Calculated properties

crystal & symmetry & theory & calculated lowest direct bandgap [eV] \\
\hline
Ba$_{2}$SbBr & R$\bar{3}$m & HSE & 1.57 \\